- Hf5C4Se (space group R-3m): r2SCAN meta-GGA density of states within about 0.2 eV of the Fermi level 0.400 states/eV per atom
- WTiS<sub>2</sub>Se<sub>2</sub> (space group #156): r2SCAN+rVV10 density of states within about 0.2 eV of the Fermi level 0.297 states/eV per atom
- mitrofanovite Pt3Te4 (space group R-3m), at 0.5 GPa: r2SCAN meta-GGA density of states within about 0.2 eV of the Fermi level 0.310 states/eV per atom
- Mg<sub>4</sub>In<sub>4</sub>Al (space group #8): GGA-PBEsol density of states within about 0.2 eV of the Fermi level 0.422 states/eV per atom
- CuSbS (space group #31): GGA-PBEsol density of states within about 0.2 eV of the Fermi level 0.345 states/eV per atom
- BaRuPF (space group #129): HSEsol density of states within about 0.2 eV of the Fermi level 0.129 states/eV per atom
- Fe<sub>3</sub>CoPdCu (space group #156): DFT-LDA density of states within about 0.2 eV of the Fermi level 0.776 states/eV per atom, spin polarisation near the Fermi level -34.90 %, largest spin moment on one atom 2.538 μB, magnetocrystalline anisotropy (positive for an easy axis) -0.044 meV/atom, magnetocrystalline anisotropy per volume (positive for an easy axis) -0.613 MJ/m³, orbital moment of the most magnetic element 0.059 μB
- Ti<sub>5</sub>ZnGa<sub>2</sub> (space group #139): r2SCAN meta-GGA density of states within about 0.2 eV of the Fermi level 0.880 states/eV per atom
- MoReSe4 (space group P-6m2): rev-vdW-DF2 density of states within about 0.2 eV of the Fermi level 0.587 states/eV per atom, spin polarisation near the Fermi level 10.31 %, largest spin moment on one atom 0.302 μB
- Ga<sub>2</sub>AlPTe<sub>3</sub> (space group #8), keeping the Ga<sub>2</sub>AlPSe<sub>3</sub> lattice: TM density of states within about 0.2 eV of the Fermi level 0.053 states/eV per atom
- AuPd<sub>3</sub> (space group #65): r2SCAN meta-GGA density of states within about 0.2 eV of the Fermi level 1.407 states/eV per atom, mean Fermi velocity 2.767 10⁵ m/s
- high-temperature tetragonal La<sub>2</sub>NiO<sub>4</sub>, uniaxial [001] strain of +3%: GGA-PBEsol (remark: not the ground state) density of states within about 0.2 eV of the Fermi level 0.311 states/eV per atom, spin polarisation near the Fermi level -67.50 %, largest spin moment on one atom 0.264 μB; vs measured: unstrained La2NiO4 (phase not stated): ordered moment = 1.68 μB (for Ni, neutron diffraction)